DFT results

the reaction MoH2Cp2* → MoHCp2* + H* on Si-terminated hexagonal MoSi2(10-11) was studied in harmonic transition-state theory on optB88-vdW//rev-vdW-DF2 (remark: the same calculation in rev-vdW-DF2 missed its lab check on barriers; the surface itself rearranges), where its base-10 logarithm of the per-site reverse rate constant in s⁻¹ at 300 °C and unit coverages equals 3.6.
Within B3LYP-D4/C-PCM, the first intermediate in the aqueous cleavage of the Si-Si bond of SiH(OSiH3)2-SiH3 (a cluster model of silicon's native oxide) by HF2⁻ (3 further explicit waters, etchant at 1 mol/L, associative path; at this point: adduct) is found to have a length of the Si–Si bond to the leaving group of 2.356 Å, a new Si–F bond length of 1.864 Å and an angle between the newly formed bond and the leaving-group bond of 85 °.